{"compound": "thorium disilicide (ThSi2)", "space_group": "P6/mmm, hexagonal", "method": "r2SCAN", "bulk modulus [GPa]": 114}
{"compound": "NiAl(110)/ZnP2(001) interface", "method": "r²SCAN+rVV10", "remark": "this method failed a lab check: work of separation", "work of separation [J/m²]": 1.41}